DFT results

Within derived from the RPA on formation and cohesion (on PBEsol's orbitals), high-temperature lanthanum borate is found to have a random-phase approximation (RPA) formation energy E_f normalized per O atom of -5.43 eV.
Sr2Ti3O8 (space group C2/m) was studied in derived from the RPA on formation and cohesion (on PBEsol's orbitals), where its random-phase approximation (RPA) formation energy E_f normalized per O atom equals -5.29 eV.
LaYO3 (space group R-3) was studied in derived from the RPA on formation and cohesion (on PBEsol's orbitals), where its random-phase approximation (RPA) formation energy E_f normalized per O atom equals -6.08 eV.
barium dititanate (space group C2) was studied in derived from the RPA on formation and cohesion (on PBEsol's orbitals), where its random-phase approximation (RPA) formation energy E_f normalized per O atom equals -5.24 eV.